{"formula": "La2CoFeO6", "sg": "C2/m", "xc": "r2SCAN+U", "average volume per atom [Å3/atom]": 11.6}
{"formula": "PaBi", "sg": "R-3m, #166", "xc": "r2SCAN", "average volume per atom [Å3/atom]": 32.1}